| compound | symmetry | system | method | remark | result |
|---|---|---|---|---|---|
| NbW2Mo8 | C2/m | (010)-plane biaxial strain: -1.6% | r2SCAN meta-GGA | - | calculated VBM–CBM gap 0.00 eV |
| V5Se2 | I4/mmm | - | rVV10 | - | compression modulus 81 GPa |
| SrTaNO2 | P4mm | - | HISS+SOC | - | lowest q = 0 optical phonon frequency ν_opt (minus sign if imaginary) 124.5 cm⁻¹ |
| Ca3SnF2 | Cmcm | - | SevenNet-l3i5 (machine-learned potential) | - | compression modulus 44 GPa |
| C2N2O6S2 | C2/c | at a pressure of 6 GPa | r²SCAN+D3(BJ) | doubtful | directionally averaged hole effective mass (harmonic mean) 4.552 mₑ |
| Ba2SrCoSe6 | Fm-3m | - | BLYP | - | electronic density of states near the Fermi level (within about 0.2 eV) 1.235 states/eV per atom; spin polarization near the Fermi level -34.42 %; largest atomic spin magnetic moment 0.431 μ_B |
| Mo4SiGe | Pmc21 | - | MACE-MPA-0 (machine-learned potential) | - | average volume per atom 14.8 Å^3/atom |
| ordered GaAs0.4Sb0.6 | I-4m2 | uniaxial [110] strain of +0.8% | r2SCAN meta-GGA | - | average volume per atom 26.4 Å^3/atom |
| Ir2Pd2CoNi3Si4 | Fmm2 | C2 order | SevenNet-0 (machine-learned potential) | - | energy difference ΔE with respect to the Fmm2 ordered configuration -0.001 meV/atom |
| BeZnHgSe3 | Cm | - | HSE06 hybrid DFT | - | formation energy per atom -0.67 eV per atom |
| LiNbIrAl | P4/nmm | - | DFT (PBEsol) | - | average volume per atom 14.9 Å^3/atom |
| ZrSn2S3Se3 | Cm | - | MACE-MPA-0+D3(BJ) (machine-learned potential) | - | average volume per atom 23.5 Å^3/atom |
| TiAu6Sn | C2/m | +2.25% biaxial strain in the (001) plane | r2SCAN meta-GGA | - | lattice parameter a 9.314 Å; lattice parameter b 4.275 Å; c-axis lattice parameter 8.131 Å; ρ 15.43 g cm⁻³; mean nearest-neighbor separation 2.828 Å; d_min(Au–first shell) 2.801 Å |
| LiLa2AgO2Se2 | P-4m2 | - | DFT (PBEsol) | - | average volume per atom 18.8 Å^3/atom |
| Al2SSe2 | P-3m1 | - | TM | - | electron band mass 0.33 mₑ |
| ordered CsAlSe1.5S0.5 | Pm | - | DFT-LDA | - | formation energy per atom -1.22 eV per atom |